NbNi in Pmma, [001] axis strained uniaxially by +2.4% / DFT (r2SCAN) (remark: doubtful) / total energy per atom referenced to zero strain: 3.809 meV/atom
CaNiF<sub>6</sub> in R-3, ε<sub>biax</sub> = +3.6% in the (11-20) plane / PBEsol+U / total energy per atom referenced to zero strain: 5.481 meV/atom / mean in-plane stress (negative in compression): 1.809 GPa
Ag3AlGa2S6 in P31c, +2.4% uniaxial strain along [11-20], other dimensions held / PET-OMat-S (machine-learned potential) / total energy per atom referenced to zero strain: 0.067 meV/atom / uniaxial stress σ (positive in tension): 0.711 GPa
Mn<sub>3</sub>Fe<sub>2</sub>Co<sub>2</sub> in R3m, ε<sub>biax</sub> = -0.5% in the (0001) plane / MEAM (force field) / total energy per atom referenced to zero strain: 0.530 meV/atom / mean in-plane stress (negative in compression): -1.464 GPa
HP-clinoenstatite MgSiO<sub>3</sub>, shear strain of +1.8% between the [001] and [010] directions / rigid-ion Morse (force field) / total energy per atom referenced to zero strain: 0.781 meV/atom / shear component of the stress tensor: 1.253 GPa
Ba2Ge2AsP3 in C2, +0.8% uniaxial strain along [001] / PET-OMat-S (machine-learned potential) / total energy per atom referenced to zero strain: 0.374 meV/atom / uniaxial stress σ (positive in tension): 0.557 GPa
Ni<sub>2</sub>Al<sub>3</sub> in I4/mmm, [100] axis strained uniaxially by +1.2% / PET-OMat-S (machine-learned potential) / total energy per atom referenced to zero strain: 0.186 meV/atom / uniaxial stress σ (positive in tension): 0.397 GPa
scotlandite (PbSO<sub>3</sub>), shear strain of +3.6% between the [010] and [100] directions / SevenNet-l3i5 (machine-learned potential) / total energy per atom referenced to zero strain: 0.481 meV/atom / shear component of the stress tensor: 0.358 GPa
FeCoPt<sub>5</sub> in R3m, [0001] axis strained uniaxially by +1.5% / SevenNet-l3i5 (machine-learned potential) / total energy per atom referenced to zero strain: 1.777 meV/atom / uniaxial stress σ (positive in tension): 2.555 GPa
BaAl<sub>2</sub>ZrO<sub>6</sub> in P2<sub>1</sub>/c, ε<sub>biax</sub> = -1.2% in the (001) plane / rigid-ion Morse (force field) / total energy per atom referenced to zero strain: 2.013 meV/atom / mean in-plane stress (negative in compression): -2.023 GPa
TiPt2Al in P4/mmm, -3% biaxial strain in the (001) plane / hybrid DFT (HSE06) (remark: doubtful) / total energy per atom referenced to zero strain: 31.29 meV/atom
cubic LaAlO<sub>3</sub> in Pm-3m, ε<sub>biax</sub> = -2% in the (001) plane / PBEsol+D3(BJ) / total energy per atom referenced to zero strain: 12.43 meV/atom / mean in-plane stress (negative in compression): -9.703 GPa